Computed values

Formula	Space group	Theory	Result
Ba2MgIrO6	Fm-3m	DFT-r2SCAN	EFG Vzz (Ba) 0.64 ×10²¹ V/m²; barium electric field gradient (EFG) asymmetry parameter 0.00; absolute value of the nuclear quadrupole coupling constant of barium 3.66 MHz; max. NQR freq. (Ba) 1.83 MHz; EFG Vzz (Mg) -0.136 ×10²¹ V/m²; magnesium electric field gradient (EFG) asymmetry parameter 0.00
Co3PaO6	P-1, triclinic	DFT-HSE06	max abs(m) in Co atomic spheres 2.62 Bohr magnetons
PbAuF5	C2/c, monoclinic	DFT-HSE06	theoretical direct band gap 2.72 eV; theoretical band gap with SOC 2.83 eV; theoretical min. direct gap (incl. SOC) 2.83 eV
BaGe (barium monogermanide)	I4_1/amd, tetragonal	DFT-r2SCAN	σ_abs/V for a small spherical nanoparticle in water at λ = 400–700 nm 14 μm²/μm³; σ_abs/V for a small spherical nanoparticle in water at λ = 700–1350 nm 5.9 μm²/μm³
Tl3AgTe2Se6	C2/m	DFT-HSE06	theoretical direct band gap 0.10 eV; theoretical band gap with SOC 0.00 eV
CuAl2-type iron distannide	-	DFT-r2SCAN	ρλ product along the least favorable axis 41.4 ×10⁻¹⁶ Ω m²
Pd3CuAu4	C2/m, monoclinic	DFT-r2SCAN	volume per atom 16 Å³/atom
V2NiSi	P4/mmm	DFT-r2SCAN	V 3d PDOS per atom integrated over occupied states 4.0; normalized first moment of the occupied V 3d projected density of states about EF -1.90 eV; Ni 3d PDOS per atom integrated over occupied states 8.8; normalized first moment of the occupied Ni 3d projected density of states about EF -2.28 eV; Si 3p PDOS per atom integrated over occupied states 3.2; normalized first moment of the occupied Si 3p projected density of states about EF -4.08 eV